First-principles data

[r2SCAN] LaYAl2O6 in Imm2, neutral Y vacancy (V_Y), calculated in a cell of 40 atoms: mean outward relaxation of the nearest neighbours around the defect = 0.199 Å, largest host-atom relaxation distance = 0.248 Å